Calculated properties

r2SCAN+D4 gives SbOF [P212121] an interchain E$_{b}$ of 240 meV/Å.